crystal, method, specific interfacial energy [J/m^2]
tungsten diboride/AlGaN2(0001) interface, DFT (r2SCAN), 1.23
"lanthanum monosilicide/silicon(001) interface, with segregated Al", DFT (r2SCAN), 0.47
lithium/InGaP2(110) interface, DFT (r2SCAN), -2.95
Ni4B3/aluminum nitride (0001) interface, DFT (r2SCAN), 2.04
"pentaniobium trisilicide/silicon(111) interface, with segregated P", DFT (r2SCAN), 1.12
WIr3/diamond(001) interface, DFT (r2SCAN), 4.49
Ti3Rh5/cadmium telluride (110) interface, DFT (r2SCAN), 1.12
Ir2Si/SiGe(110) interface, DFT (r2SCAN), -0.03
lanthanum monotelluride/O-terminated diamond(001) interface, DFT (r2SCAN), -3.28
PdGa5/zinc oxide (0001) interface, DFT (r2SCAN), 0.37
lutetium monosilicide/germanium(001) interface, DFT (r2SCAN), 0.17
Y3Si5/aluminum nitride (0001) interface, DFT (r2SCAN), 1.39
yttrium antimonide/InGaP2(110) interface, DFT (r2SCAN), 0.30
Er3Si5/indium arsenide (110) interface, DFT (r2SCAN), -0.23
nickel monophosphide/silicon(111) interface, DFT (r2SCAN), 1.02
Sc3RuC4/c-BN(110) interface, DFT (r2SCAN), 2.39
molybdenum disilicide/boron arsenide (001) interface, DFT (r2SCAN), 1.42
WGe2 on AlN(10-10), DFT (r2SCAN), 2.34
Hf5Si3/Ga2AsP(001) interface, DFT (r2SCAN), 0.44
TiNi3/6H-SiC(000-1) interface, DFT (r2SCAN), 1.31
RuGa/silicon(001) interface, DFT (r2SCAN), -0.13
erbium/aluminum antimonide (001) interface, DFT (r2SCAN), -1.74
V2AlC on Si(111), DFT (r2SCAN), 0.45
LaPt2/AlGaAs2(001) interface, DFT (r2SCAN), 0.01
NbSi2 on Ga2AsP(110), DFT (r2SCAN), 1.27
chromium monosilicide/F-terminated diamond(111) interface, DFT (r2SCAN), -3.34
purple plague/SiGe(110) interface, DFT (r2SCAN), 1.07
"tantalum disilicide/silicon(001) interface, with segregated Au", DFT (r2SCAN), 1.48
strontium/germanium(110) interface, DFT (r2SCAN), -1.42
"BaSi6 on Si(001), with segregated Er", DFT (r2SCAN), 0.00
"gadolinium monosilicide/silicon(001) interface, with segregated Se", DFT (r2SCAN), 0.51
MoNi3/aluminum nitride (0001) interface, DFT (r2SCAN), 2.67